Within PBEsol, ScTaO4 (space group I-4m2) is found to have a linear birefringence (e-ray index minus o-ray index) of -0.086.